{"compound": "w-AlN", "system": "nickel-for-aluminum substitution, charge 0, spin 3/2, about C3v symmetry, nucleus: N with 3 Al at 1.88 Å and 1 Ni at 1.95 Å, 1.95 Å from the atom with the most spin, mean of 4 alike", "method": "r²SCAN on HSE06 geometries", "¹⁴N nuclear quadrupole coupling constant [MHz]": 1.28, "N↑ − N↓ in the atom's Voronoi cell [electrons]": 0.232}